Relaxed structures from a DFT study of Hf on Al's site next to interstitial O in Al2O3 (R-3c)

They can include metastable forms, forms that only their symmetry keeps from distorting, and reference structures, such as a clean host or a free molecule. Many lattices were held, and may come from another functional. Learned potentials proposed many of the starting structures, and made any amorphous part.

A supercell with the defect (75 Al, 1 Hf and 115 O atoms, net moment 1 μB), relaxed in HSE06:
191
Lattice="4.7596 10.9917 -4.3321 7.1393 -9.6178 -4.3321 -11.8989 -1.374 -4.3321" pbc="T T T"
Al -0.022 -0.008 -11.067
Al -0.011 -2.752 -10.591
Al -2.389 1.374 -10.574
Al 2.28 1.391 -10.566
O -3.106 -5.381 -9.75
O 1.648 -2.862 -9.754
O -0.922 -4.126 -9.748
O -3.109 -2.862 -9.748
O -0.741 -1.268 -9.747
O 4.036 -1.294 -9.735
O -3.308 0 -9.736
O 1.421 0 -9.721
O 6.261 0.03 -9.703
O -0.743 1.263 -9.737
O 3.977 1.294 -9.718
O -3.114 2.858 -9.735
O 1.634 2.874 -9.744
O -0.926 4.118 -9.748
O -3.113 5.372 -9.748
Al -4.756 -5.482 -8.908
Al 0.002 -5.493 -8.909
Al -2.384 -1.377 -8.904
Al 2.37 -1.381 -8.899
Al 7.149 -1.378 -8.891
Al -4.766 2.747 -8.901
Al -0.016 2.748 -8.897
Al 4.771 2.77 -8.878
Al -2.364 6.835 -8.934
Al -4.837 8.186 -8.457
Al -4.789 -8.206 -8.425
Al -2.37 -4.123 -8.428
Al 2.381 -4.124 -8.421
Al -4.765 -0.008 -8.41
Al -0.008 -0.002 -8.416
Al 4.764 -0.004 -8.409
Al 9.523 0.002 -8.411
Al -2.389 4.104 -8.418
Al 2.376 4.118 -8.425
O -3.904 -9.576 -7.571
O -1.642 -8.39 -7.594
O -6.42 -8.345 -7.572
O -4.024 -6.749 -7.577
O 0.756 -6.729 -7.572
O -6.213 -5.496 -7.58
O -1.446 -5.504 -7.59
O 3.314 -5.487 -7.577
O -4.018 -4.237 -7.592
O 0.733 -4.227 -7.587
O 5.486 -4.22 -7.585
O -6.408 -2.639 -7.57
O -1.64 -2.641 -7.587
O 3.106 -2.639 -7.584
O 7.862 -2.634 -7.584
O -3.822 -1.382 -7.589
O 0.923 -1.378 -7.582
O 5.686 -1.372 -7.579
O 10.425 -1.384 -7.583
O -6.413 -0.116 -7.551
O -1.649 -0.114 -7.576
O 3.109 -0.113 -7.588
O 7.874 -0.109 -7.565
O -4.037 1.481 -7.571
O 0.725 1.49 -7.588
O 5.485 1.489 -7.575
O 10.244 1.488 -7.569
O -1.461 2.741 -7.577
O -6.222 2.752 -7.586
O 3.3 2.757 -7.577
O 8.069 2.752 -7.558
O -4.04 4.006 -7.579
O 0.724 4.011 -7.587
O 5.49 4.016 -7.565
O -6.418 5.601 -7.583
O -1.658 5.574 -7.577
O 3.118 5.599 -7.59
O -3.831 6.87 -7.582
O 0.946 6.851 -7.59
O -1.563 8.021 -7.632
O -6.461 8.106 -7.582
O -4.316 9.672 -7.526
Hf -2.388 9.711 -6.964
Al -4.749 -2.757 -6.76
Al -7.178 1.401 -6.797
Al -7.139 -6.863 -6.732
Al -2.365 -6.872 -6.748
Al 2.417 -6.86 -6.722
Al 0.008 -2.749 -6.742
Al 4.758 -2.743 -6.736
Al 9.509 -2.748 -6.739
Al -2.381 1.368 -6.733
Al 2.375 1.376 -6.743
Al 7.137 1.376 -6.724
Al -4.77 5.489 -6.74
Al 0.002 5.491 -6.745
Al 4.76 5.496 -6.737
Al -4.745 -5.51 -6.266
Al 0.024 -5.496 -6.26
Al 4.766 -5.481 -6.254
Al -2.367 -1.382 -6.261
Al 2.384 -1.374 -6.257
Al -4.76 2.74 -6.253
Al -0.001 2.749 -6.259
Al -9.529 2.755 -6.27
Al 2.377 6.868 -6.265
Al 7.134 6.863 -6.261
Al 2.487 -9.557 -6.152
Al 7.137 -1.368 -6.249
Al -7.125 -1.348 -6.186
Al 4.753 2.751 -6.246
Al -2.383 6.818 -6.246
O -8.357 0.176 -5.926
O 4.084 -9.723 -5.378
O 6.404 -8.125 -5.42
O -0.91 -6.877 -5.426
O 3.86 -6.85 -5.394
O -3.091 -5.618 -5.422
O 1.666 -5.594 -5.411
O 6.396 -5.585 -5.407
O -5.466 -4.036 -5.436
O -0.705 -4.02 -5.42
O 4.035 -4.005 -5.412
O -8.077 -2.771 -5.414
O -3.244 -2.786 -5.426
O 1.465 -2.746 -5.416
O 6.221 -2.742 -5.413
O -10.298 -1.523 -5.421
O -5.359 -1.526 -5.435
O -0.72 -1.492 -5.42
O 4.041 -1.497 -5.434
O -3.08 0.113 -5.414
O 1.642 0.116 -5.44
O 6.404 0.113 -5.403
O -10.499 1.42 -5.406
O -5.691 1.361 -5.409
O -0.91 1.375 -5.411
O 3.839 1.375 -5.418
O -7.862 2.614 -5.412
O -3.102 2.638 -5.42
O 1.643 2.639 -5.434
O 6.402 2.634 -5.402
O -5.49 4.228 -5.417
O -0.73 4.238 -5.419
O 4.028 4.247 -5.426
O -3.311 5.48 -5.413
O 1.453 5.501 -5.425
O 6.214 5.495 -5.412
O -0.729 6.76 -5.421
O 4.021 6.753 -5.42
O 6.39 8.333 -5.417
O 1.651 8.356 -5.416
O 3.832 9.606 -5.42
O 1.7 -8.089 -5.334
Al -2.34 -4.15 -4.58
Al 2.388 -4.117 -4.573
Al -9.616 0.001 -4.599
Al 0.014 -0.01 -4.579
Al 4.745 -0.015 -4.555
Al -2.377 4.118 -4.568
Al 2.367 4.13 -4.597
Al 4.73 8.228 -4.575
Al 4.78 -8.222 -4.548
O -7.261 -0.442 -4.531
Al -4.694 0.02 -4.544
Al 2.39 -6.858 -4.068
Al -4.667 -2.776 -4.148
Al 0.01 -2.752 -4.097
Al 4.763 -2.746 -4.087
Al -7.07 1.397 -4.059
Al -2.325 1.391 -4.088
Al 2.382 1.37 -4.101
Al -0.007 5.499 -4.093
Al 4.749 5.497 -4.097
O 3.278 -0.073 -3.351
O -1.636 -2.873 -3.251
O 0.727 -1.271 -3.262
O -1.626 2.883 -3.254
O 3.089 2.928 -3.343
O 0.912 4.137 -3.253
O 3.111 -5.381 -3.238
O 0.924 -4.126 -3.249
O 3.109 -2.872 -3.247
O -4.005 -1.269 -3.241
O -1.439 -0.009 -3.25
O -3.904 1.311 -3.218
O 0.738 1.267 -3.248
O 3.105 5.399 -3.249
O -5.952 0.279 -3.026
Al -2.358 -1.391 -2.409
Al 2.381 -1.373 -2.436
Al 0.004 2.759 -2.405
Al -0.016 -0.003 -1.935
